First-principles data

SevenNet-0 (machine-learned potential) run on Be2FeRuSi2 [Amm2, no. 38] finished: BeRuSi–BeFeSi mixing energy (I4mm endmembers as reference) = 62.30 meV/atom
DFT-r2SCAN run on Be4FeRu3Si4 [Imm2, no. 44] finished: BeRuSi–BeFeSi mixing energy (I4mm endmembers as reference) = 18.89 meV/atom